Computed values

compound  symmetry  theory  remark  result
Zr4TaIn3  I4/mmm, no. 139  r2SCAN  -  average Bader charge of Zr 0.98 e; average Bader charge of Ta -0.93 e; average Bader charge of In -1.00 e
KCo2ScF8  C2/m, no. 12  r2SCAN+U  -  distance to the convex hull 96 meV per atom; density ρ 3.34 g/cm^3
Mo5SiP2  Immm, no. 71  r2SCAN  -  average Bader charge of Mo 0.49 e; average Bader charge of Si -0.44 e; average Bader charge of P -1.01 e
La3Sb2S  Immm, no. 71  r2SCAN+rVV10  -  theoretical band gap including spin-orbit coupling 0.00 eV
Sc2Pd3In  P-3m1, no. 164  r2SCAN  -  unscreened Drude plasma energy 4.38 eV; lowest volume plasmon energy Ep 11.50 eV; localised surface plasmon Q factor (−ε1/ε2) for 633 nm light 0.73; solar absorptivity of the opaque material 39 %; visible light transmission (VLT) through a 10 nm film 55 %; hyperbolic bandwidth 0.00 eV
Ba3Pd3Al  Cmcm, no. 63  r2SCAN  -  hyperbolic bandwidth 0.00 eV; mean imaginary part of the interband dielectric function from 800 to 2500 nm 34
Ti5NbSb2  P-4m2  r2SCAN  -  average volume per atom 18 A^3/atom
Fe2NiPt4Cu  P4mm, no. 99  r2SCAN  metallic, and in good metals electrons carry most of the heat  bulk modulus divided by modulus of rigidity 2.58; longitudinal wave velocity 4.65 km s⁻¹; transverse wave speed cT 2.35 km s⁻¹; average sound velocity 2.63 km s⁻¹; Debye temperature 328 K; minimum phonon thermal conductivity 0.91 W/(m K)